Simulation summary

AlP (I4mm, No. 107) by PBEsol → bulk modulus 87 GPa; vs observed: AlP (F-43m): bulk modulus = 95 GPa
cristobalite-type AsBO4 (I-4, No. 82), -2.4% biaxial strain in the (110) plane by LDA → calculated band gap 4.36 eV
La2NdPd4Y (Cm, No. 8) by PET-OMat-S (machine-learned potential) → elastic Debye temperature 173.3 K
AlGaMgO4 (Imma, No. 74), on the lattice of MgInAlO4 by r²SCAN (remark: without LO-TO splitting) → top optical phonon 642 cm-1
Co2LaSi2Zr (P-3m1, No. 164) by MACE-MPA-0 (machine-learned potential) → bulk modulus 116 GPa
MoNb2W (P4mm, No. 99) by HSEsol → calculated band gap 0.00 eV
chalcopyrite AgInTe2 by PET-OMat-S (machine-learned potential) → lowest optical phonon at the zone centre (negative if imaginary) 27.30 cm⁻¹
GeSi4Sn (I-4m2, No. 119) by PBEsol → calculated smallest direct gap 0.181 eV